PBE+D4 predicts that rutile-type magnesium dihydride (pressure: 16 GPa) has a mean electron effective mass of 0.65 electron masses.